Simulation summary

Compound, Case, Theory, Remark, Stable charge state q for EF = EV (Si) [e], Stable charge state at the Si CBM [e]
SiO2/Si(110) (model 2), "Si dangling bond (backed by three Si, a centre of the Pb family) near the interface, z = 2.2 Å into Si, with z = 0 at interface 2", TASK, one site in one model; shallow levels aren't counted, 0.00, -1